AcAl12N24Sc11 in Pm, No. 6 by DFT-r2SCAN → bulk modulus 165 GPa
barium digermanide (BaGe2) in Pnma, No. 62, (210) slab by PET-MAD, on structures that it relaxed and DFT didn't (remark: on (210), next to Ba and Ge) → H2 dissociation barrier starting from the gas-phase molecule, with energies and relaxed structures from a machine-learned interatomic potential 0.89 eV, ΔE‡(H2* dissociation, MLIP//MLIP) 0.99 eV, energy of the H2 dissociation transition state, optimised and evaluated with a machine-learned interatomic potential 0.89 eV, MLIP energy of adjacent coadsorbed H2 fragments (MLIP-relaxed structures) 0.41 eV